Simulation summary

wurtzite gallium arsenide (P6_3mc) | GW (G0W0 from PBE) | computed smallest direct gap 1.181 eV [observed: GaAs (F-43m): band gap = 1.43 eV (bulk)]
orthorhombic tridymite (silica) (C222_1), +1.5% (001) biaxial strain, out-of-plane dimension fixed | non-SCC DFTB (tight binding) | energy relative to the unstrained cell 1.477 meV/atom | mean in-plane stress, positive in tension 1.137 GPa
alpha-tantalum hemicarbide (P-3m1), -1.5% (0001) biaxial strain, out-of-plane dimension fixed | DFT-LDA | energy relative to the unstrained cell 13.71 meV/atom | mean in-plane stress, positive in tension -11.31 GPa
Mg3ZnTe4 (P-43m), -2% biaxial strain in the (111) plane | WC | computed band gap 1.67 eV
KH2PO3S (Cm), biaxial ε∥ = +1%, (100) plane | HSE06@PBE | computed smallest direct gap 6.005 eV
Cu3In (Pm-3m) | DFT (PBEsol) | density of states within about 0.2 eV of the Fermi level 0.292 states/eV per atom | mean Fermi velocity 11.27 10⁵ m/s
Ga2AlP3 (I-4m2) | DFT (r2SCAN) | volume 20.6 Å³/atom
ordered Hf0.5Ti0.5S2 (I-4m2), biaxial ε∥ = +1%, (100) plane | DFT (r2SCAN) | energy relative to the unstrained cell 1.481 meV/atom | mean in-plane stress, positive in tension 1.225 GPa
NbSiC2 (R3m) | DFT (PBEsol) | formation energy 0.13 eV/atom
Na2As2SnS6 (P-3) | DFT (PBEsol) | elastic constant C13 15.18 GPa | elastic constant C33 44.40 GPa | elastic constant C44 11.47 GPa | Poisson's ratio (Hill average) 0.281 | longitudinal speed of sound in a polycrystal 4.064 km/s | transverse speed of sound in a polycrystal 2.242 km/s
ordered Si1.5Ge0.5C (I-4m2) | DFT (PBEsol) | formation energy 0.15 eV/atom
CrMnPGe (Cm), uniaxial [100] strain of -2% | MACE-MPA-0 (machine-learned potential) (remark: doubtful: it relaxed to a cell whose proportions differ from the given one's by over 8%) | energy relative to the unstrained cell 1.346 meV/atom | uniaxial stress, positive in tension -1.685 GPa
CdZnSn2O6 (R3), under +1.5% shear between [11-20] and [0001] | DFT (PBE) (remark: doubtful) | hole mass (harmonic mean over directions) 2.411 m_e
OsIrSe4 (P2/m), at 2 GPa | rVV10 | longest distance from Os to its first shell of neighbours 2.530 Å | change in volume -3.054 %
hafnium(IV) nitride (I-43d) | DFT (PBEsol) (remark: doubtful) | mean distance to the nearest neighbour 2.042 Å | lattice constant a 7.507 Å | mean distance from the Hf site to its 4 nearest neighbours 2.042 Å
RuCo (Pm-3m) | SevenNet-l3i5 (machine-learned potential) | formation energy 0.17 eV/atom
ordered Ga0.25Al0.75N (P-43m), at 8 GPa | CHGNet 0.3.0 (machine-learned potential) | lowest optical phonon at the zone centre (negative if imaginary) 216.7 cm⁻¹
Ga6SbPTe4 (C2/m) | PBE+D3(BJ) (remark: doubtful: it includes the strain energy of another functional's geometry) | formation energy -0.16 eV/atom
GeSi5C6 (P3m1), fixed SnSi5C6 cell | DFT (PBEsol) | mean distance to the nearest neighbour 1.932 Å | mean distance from the Ge site to its 4 nearest neighbours 1.979 Å
ordered W0.5Mo0.5O3 (P4/mmm), at 5 GPa | DFT (PBEsol) | change in volume -2.041 %
HfPtTe4 (P2/m), at 4 GPa | rVV10 | density of states within about 0.2 eV of the Fermi level 0.389 states/eV per atom
ordered Ge0.5Si0.5O2 (Cmmm), uniaxial [010] strain of +1% | PET-MAD-S 1.6 (machine-learned potential) | energy relative to the unstrained cell 1.348 meV/atom | uniaxial stress, positive in tension 4.912 GPa
Hf3Si3N8 (R3) | mBJ | hole mass (harmonic mean over directions) 2.041 m_e
K4PtNiH4 (P4/mmm), uniaxial [110] strain of -2% | MACE-MPA-0+D3(BJ) (machine-learned potential) | lowest optical phonon at the zone centre (negative if imaginary) 31.85 cm⁻¹
Cd3Mg3S4Se2 (P3m1) | PET-OMAD-S (machine-learned potential) | volume 24.8 Å³/atom
CaCH2O3Cl (C2/m), -1.5% biaxial strain in the (001) plane, other dimensions held | DFT (r2SCAN) (remark: doubtful) | hole mass (harmonic mean over directions) 2.762 m_e
β-tin nitride | PET-MAD-S 1.6 (machine-learned potential) | shear modulus (Hill average) 32.88 GPa | Young's modulus (Hill average) 90.15 GPa | elastic constant C11 149.8 GPa | elastic constant C12 107.9 GPa | elastic constant C13 71.81 GPa | elastic constant C33 256.7 GPa [observed: Sn3N4 (γ, spinel, Fd-3m): shear modulus = 64 GPa (nanoindentation)]
PdNi7 (P2/m) | MEAM (force field) | volume 11.5 Å³/atom
WMo3S4Se4 (Pm), biaxial ε∥ = -3%, (001) plane | PET-OMAD-S+D3(BJ) (machine-learned potential) | volume 16.8 Å³/atom
ZrPtS4 (P2/m), +0.75% biaxial strain in the (100) plane | r2SCAN+D3(BJ) | electron effective mass 0.46 m_e
Lu4P2O3 (P-6m2) | SevenNet-0+D3(BJ) (machine-learned potential) | formation energy -2.50 eV/atom
Bi3NiO6 (P31c) | PBE+U | formation energy -1.29 eV/atom